Calculated properties

InCuCoNb (space group F4̄3m, no. 216), Ru_{Co} defect, sublattice concentration 1/8 by HSE06 (remark: doubtful: it includes the strain energy of another functional's geometry) => substitution energy -0.7 eV
Al₂Ru (space group I4/mmm, no. 139), aluminum-site vanadium, sublattice concentration 1/18 by BEEF-vdW => substitution energy 1.4 eV
β-WB (space group Cmcm), Mo substituting for W, 1 in 14 by BLYP (remark: doubtful: it includes the strain energy of another functional's geometry) => substitution energy -0.4 eV
CoRh₂ScB (space group P4/mmm, no. 123), Mn_{Rh} defect, sublattice concentration 1/12 by PBEsol => substitution energy 1.1 eV
PbSe₂ (space group I4/mcm, no. 140), Ir_{Pb} defect, sublattice concentration 1/8 by SevenNet-l3i5 (machine-learned potential) => substitution energy 1.4 eV
HfPdIn2 (space group P4/mmm), Ge substituting for In, 1 in 16 by r2SCAN => substitution energy 0.4 eV
In5Al (space group Fmmm), Ga substituting for Al, 1 in 4 by PBEsol => substitution energy -0.2 eV
AlInPt₂Mg₄ (space group P6̄m2, no. 187), Zn_{In} defect, sublattice concentration 1/4 by vdW-DF (remark: doubtful: it includes the strain energy of another functional's geometry) => substitution energy -0.5 eV
MoP₂ (space group Cmc2₁, no. 36), Sb_{P} defect (4-fold site), sublattice concentration 1/24 by OFR2 (remark: doubtful: it includes the strain energy of another functional's geometry) => substitution energy 1.5 eV
In4N2PSb (space group Amm2), Sn substituting for Sb, 1 in 4 by PBEsol => substitution energy -0.2 eV
Ni2AuIn2 (space group P3m1), Cd substituting for Au (6-fold site), 1 in 6 by r2SCAN => substitution energy -0.2 eV
cubic ScF₃, H_{F} defect, sublattice concentration 1/24 by LDA (remark: doubtful: it includes the strain energy of another functional's geometry) => substitution energy 5.3 eV
Pd4Cu (space group I4/mmm), Ag substituting for Cu, 1 in 5 by PET-OMat-S (machine-learned potential) => substitution energy 0.4 eV
CaRh6Ge3Sb (space group P-6m2), In substituting for Ge, 1 in 9 by r2SCAN => substitution energy 1.0 eV
Ir₂Y₅ (space group P1̄, no. 2), Cu_{Ir} defect, sublattice concentration 1/8 by MACE-MPA-0 (machine-learned potential) => substitution energy 1.9 eV
Ga₆NP₂As₃ (space group Pm, no. 6), O_{N} defect, sublattice concentration 1/4 by HSE06 (remark: doubtful) => substitution energy -2.6 eV
Rh2O3(II)-type Al₂O₃, Zn_{Al} defect, sublattice concentration 1/16 by PBEsol (remark: doubtful: the cell isn't fully relaxed) => substitution energy 5.9 eV
Hf₈CN₅ (space group P1, no. 1), O_{N} defect (site 4 of 5), sublattice concentration 1/10 by r2SCAN => substitution energy -1.4 eV
AlMn₈Ti₃ (space group P3m1, no. 156), Zr_{Ti} defect (next to 3 Al, 12 Mn and 1 Ti), sublattice concentration 1/9 by HSE06 (remark: doubtful: the cells may differ in a second way, such as a distortion that only some of them made, so their differences needn't come from the stated change) => substitution energy -0.1 eV
AlV₈Nb₃ (space group P3m1, no. 156), Ti_{V} defect (site 2 of 4), sublattice concentration 1/24 by HSE06 (remark: doubtful: the cell isn't fully relaxed) => substitution energy 0.5 eV
ZnCu₆ (space group R3̄, no. 148), Cd_{Zn} defect, sublattice concentration 1/4 by BEEF-vdW (remark: doubtful: it includes the strain energy of another functional's geometry) => substitution energy 0.7 eV
Y₈As₄P₃S (space group R3̄m, no. 166), Se_{P} defect, sublattice concentration 1/6 by r2SCAN => substitution energy -0.7 eV
GaPd₂LaMg (space group I4̄m2, no. 119), Ca_{La} defect, sublattice concentration 1/5 by SOGGA (remark: doubtful: it includes the strain energy of another functional's geometry) => substitution energy 0.4 eV
Al₂InP₃ (space group P3m1, no. 156), Zn_{Al} defect (site 4 of 4), sublattice concentration 1/16 by r2SCAN => substitution energy 1.5 eV
GaIn₅Se₃S₃ (space group P3m1, no. 156), Pb_{Ga} defect, sublattice concentration 1/4 by r²SCAN+rVV10 => substitution energy 1.5 eV
Mn5Si3-type Y₅Si₃, Mn_{Si} defect, sublattice concentration 1/12 by HSE06 (remark: doubtful: it includes the strain energy of another functional's geometry) => substitution energy 3.0 eV
FeIr₃ (space group P4/mmm, No. 123), Ir-site Bi (site 2 of 2), 1 in 24 by r2SCAN => substitution energy 1.9 eV
IrO₂ (space group P4₂/mnm, no. 136), Be_{Ir} defect, sublattice concentration 1/8 by BEEF-vdW => substitution energy -2.5 eV
PdTa₂Se₆ (space group C2/m, no. 12), Bi_{Se} defect (site 2 of 3), sublattice concentration 1/18 by rev-vdW-DF2 (remark: doubtful: it includes the strain energy of another functional's geometry) => substitution energy 2.0 eV
SnGe₂As₄ (space group P4̄2m, no. 111), Ga_{Sn} defect, sublattice concentration 1/4 by r2SCAN => substitution energy 0.0 eV
CuBa₂PoO₆ (space group Fm3̄m, no. 225), P_{Po} defect, sublattice concentration 1/4 by BLYP (remark: doubtful: it includes the strain energy of another functional's geometry) => substitution energy -3.9 eV
NbB₂ (space group P3̄m1, no. 164), Pb_{Nb} defect, sublattice concentration 1/18 by PBEsol => substitution energy 8.3 eV